Computed values

According to r2SCAN+D3(BJ), Cs2GeCl5I (I4mm) has a total (electronic + ionic) dielectric constant of 6.1.

According to PBEsol, Be$_4$SO$_7$ (No. 216) (remark: doubtful) has a total (electronic + ionic) dielectric constant of 9.8.

According to r2SCAN, RaSrBr$_4$ (No. 166) (+2% (0001) biaxial strain) has a total (electronic + ionic) dielectric constant of 9.1.

At the PBEsol level, Li$_2$CaSe$_2$ (No. 164) shows a total (electronic + ionic) dielectric constant of 9.7.

At the PBEsol level, BaSrTe$_2$ (No. 123) shows a total (electronic + ionic) dielectric constant of 12.9.

According to r2SCAN, Cd$_3$HgF$_8$ (No. 6) has a total (electronic + ionic) dielectric constant of 12.3.

According to r2SCAN+D3(BJ), RbKTl$_2$S$_2$ (No. 6) has a total (electronic + ionic) dielectric constant of 9.4.

At the PBEsol level, Ca$_2$Zn$_2$S$_3$Se (No. 6) shows a total (electronic + ionic) dielectric constant of 10.5.